wurtzite GaN (space group P63mc), Li on Ga's site next to interstitial Li, charge -1, Cs symmetry, local vibrational mode: the 6th highest of 9 found about its light atoms, in a phonon gap by r2SCAN (remark: further local modes may be missing) -> fraction of the mode's kinetic energy on one N atom 1.85 Å from the defect Li atom 0.49, modal KE fraction on the defect Li with the larger d_min(Li–N) 0.14, fraction of the mode's kinetic energy on one N atom 1.90 Å from the defect Li atom 0.11, fractional contribution to the mode's kinetic energy from the defect lithium atom whose nearest nitrogen neighbour is closer 0.05, mode kinetic energy fraction on the larger contributor of 2 nearby Ga atoms 0.05, fractional contribution of a nearby gallium atom to the kinetic energy of the mode (lesser of 2 such contributions) 0.04
monoclinic hafnium oxide, N_{O}–In_{Hf} pair, charge +3, at a 3-fold site of O, C1 symmetry, local vibrational mode: the 2nd highest of 2, an asymmetric O-N-O stretch by r2SCAN -> mode kinetic energy fraction on the defect N 0.61, fraction of the mode's kinetic energy on one O atom 1.38 Å from the defect N atom 0.22, fraction of the mode's kinetic energy on one O atom 1.35 Å from the defect N atom 0.11
4H-silicon carbide (space group P6₃mc, hexagonal), Si_{C} defect, 4H polytype, charge 0, C3v symmetry, local vibrational mode: the highest of 2, mainly a stretch of Si-Si, in a phonon gap by r2SCAN -> mode kinetic energy fraction on the defect Si 0.44, E_kin(atom)/E_kin(mode) for one Si at 2.15 Å from the defect Si 0.26, proportion of the vibrational mode's kinetic energy localised on the silicon neighbour with the greater share among the 2 at 2.14 Å from the defect's silicon 0.10, fraction of the mode's kinetic energy on a Si atom 2.14 Å from the defect Si (smaller fraction of 2 such atoms) 0.03, angle between the c axis and the displacement of the defect Si atom 14 deg
diamond cubic silicon, S_{Si}–N_{Si} pair, charge 0, C3v symmetry, local vibrational mode: the only one, 2-fold degenerate by r2SCAN -> mode kinetic energy fraction on the defect N 0.78, squared amplitude of the normalized mass-weighted eigenvector on a Si atom 1.83 Å from the defect N, largest of 3 such values 0.07, 2nd highest kinetic energy distribution (KED) fraction among the 3 silicon atoms 1.83 Å from the defect's nitrogen 0.07, kinetic energy fraction of the mode localised on the 3rd largest contributor of the 3 Si neighbours at 1.83 Å from the defect N 0.07
alpha-quartz SiO2 (space group P3221), C on Si's site, charge +1, C1 symmetry, local vibrational mode: the 2nd highest of 2 by r2SCAN -> mode kinetic energy fraction on the defect C 0.66, fraction of the mode's kinetic energy on one O atom 1.29 Å from the defect C atom 0.14, fraction of the mode's kinetic energy on one O atom 1.28 Å from the defect C atom 0.12, fraction of the mode's kinetic energy on one O atom 1.27 Å from the defect C atom 0.04, angle between the c axis and the displacement of the defect C atom 66 deg